| crystal | space group | functional | birefringence Δn (λ = 248 nm, HSE06 bands) | HSE06 refractive index at 248 nm |
|---|---|---|---|---|
| MnMgPF | #129 | hybrid DFT (HSE06) | 0.642 | 1.94 |
| thortveitite (Sc$_{2}$Si$_{2}$O$_{7}$) | #12 | hybrid DFT (HSE06) | 0.076 | 1.87 |
| WZn$_{2}$O$_{4}$ | #15 | hybrid DFT (HSE06) | 0.436 | 2.15 |
| InAuSe$_{2}$ | #121 | hybrid DFT (HSE06) | 0.414 | 2.92 |